ZrAu₂Ga (110) (space group Fm3̄m), t_film = 11.6 Å by HSE06 -> computed band gap Eg 0.0 eV